Computed values

crystal, symmetry, functional, electronic DOS in a window of about ±0.4 eV centered on the Fermi energy [states/eV per atom]
monoclinic ordered Ta₀.₂₅Nb₀.₇₅O₂, C2/m, WC, 0.469
tetragonal Al₅Cd₂, I4/mmm, revPBE+D3(BJ), 0.373